DFT results

At the MACE-MPA-0 (machine-learned potential) level, monoclinic CdCu2S3SeSn (Cc, #9) shows a formation energy per atom of -0.34 eV per atom. At the SevenNet-0 (machine-learned potential) level, Hf5Se4 (I4/m) shows a formation energy per atom of -0.96 eV per atom.